thermal ALD of TiSi2 with TiI4 precursor followed by SiH2I2 co-reactant on TiSi2(021) (C49 phase, Si termination, a < c < b), doses: 10 Pa for 2 s then 100 Pa for 10 s, with 5 s purges
functional: a mean-field microkinetic model on RPBE//rev-vdW-DF2 (worse than guessing on published processes)
remark: this model missed its lab check; no growth of TiSi2; that may be false, as this functional puts deposition too far uphill
net Si loading per cycle at T = 100 °C: 0.00 atoms/nm²
net Ti loading per cycle at T = 100 °C: 0.00 atoms/nm²
net Si loading per cycle at T = 300 °C: -0.063 atoms/nm²
net Ti loading per cycle at T = 300 °C: -0.032 atoms/nm²

thermally activated (plasma-free) ALD of WSi<sub>2</sub> on tetragonal WSi<sub>2</sub>(112) with Si termination, half-cycles in the order WOCl<sub>4</sub>, SiH<sub>2</sub>Cl<sub>2</sub>, doses: 10 Pa for 2 s then 100 Pa for 10 s, with 5 s purges
functional: a mean-field microkinetic model on RPBE//rev-vdW-DF2 (worse than guessing on published processes)
remark: this model missed its lab check; some by-products' volatility is assumed; saturation is unsure, as dense layers rebuild the surface; no growth of WSi2, with solid SiO2 favoured; that may be false, as this functional puts deposition too far uphill
net Si loading per cycle at T = 100 °C: 0.00 atoms/nm²
net W loading per cycle at T = 100 °C: 0.00 atoms/nm²
net Si loading per cycle at T = 200 °C: 0.00 atoms/nm²
net W loading per cycle at T = 200 °C: 0.00 atoms/nm²

thermal atomic layer deposition of TaSi<sub>2</sub> from TaF<sub>5</sub> followed by SiH<sub>2</sub>Cl<sub>2</sub> on the Si-terminated TaSi<sub>2</sub>(10-12) surface, doses: 10 Pa for 2 s then 100 Pa for 10 s, with 5 s purges
functional: a mean-field microkinetic model on rev-vdW-DF2 (worse than guessing on published processes)
remark: this model missed its lab check; some by-products' volatility is assumed; saturation is unsure, as dense layers rebuild the surface; self-limited growth
net Si loading per cycle at T = 200 °C: 9.9 atoms/nm²
net Ta loading per cycle at T = 200 °C: 5.0 atoms/nm²